DFT results

| formula | symmetry | case | functional | result |
|---|---|---|---|---|
| ScBi₃O₆ | R3̄ | - | r²SCAN, of the electrons alone, at long wavelengths | refractive index n 2.333; birefringence 0.107 |
| RbCsBr₆ | I422 | gap: HSE06, wavelength: 589, thickness: 500 | r²SCAN with spin-orbit coupling, by independent particles and with the shift to HSE06's gap, where absorption reaches 1 per μm | absorption onset (α = 1 μm⁻¹) with SOC 3.06 eV |